## B2 Se4 Sn1 (I422)
r2SCAN meta-GGA results
lowest optical phonon at the zone centre (negative if imaginary): -36.72 cm⁻¹

## Ti-Nb-Ir compound Ti₃Nb₃Ir₂ (Pmm2)
DFT (PBEsol) results
phonon-limited resistivity at 300 K: 32.5 μΩ cm